Calculated properties

orthorhombic Pb₂HgSnS₄ [Pmm2]; AM05 (remark: doubtful: it includes the strain energy of another functional's geometry); E_form -0.3 eV atom⁻¹
CsCl-type MnPd, -2.4% (001) biaxial strain; MACE-MPA-0 (machine-learned potential) (remark: not the ground state); softest optical mode frequency at q = 0 (negative if unstable) 178.8 1/cm